Calculated properties

| crystal | symmetry | system | method | remark | binding energy to the dislocation (positive if they attract, charge 0) [eV] |
|---|---|---|---|---|---|
| GaAs | F-43m, cubic | Mn on Ga's site at the As core of the perfect 60° dislocation, Burgers vector 1/2⟨110⟩, line along ⟨110⟩, glide plane (111), core structure: glide set, with a 5/7 ring and a single period, one defect per 16.0 Å of line | r2SCAN | this method missed its lab check in Si | 0.76 |